Formula  Symmetry  Case  Method  Remark  log10 of the vacancy concentration per host atom required to trap 50% of the P at 100 °C  log10 of the vacancy concentration per host atom required to trap 50% of the P at 400 °C  log10 of the vacancy concentration per host atom required to trap 50% of the P at 800 °C
tetragonal WSi2 (tungsten silicide)  I4/mmm, no. 139  phosphorus trapped by the silicon vacancy  r2SCAN  not checked against measurements  -109.3  -60.5  -37.9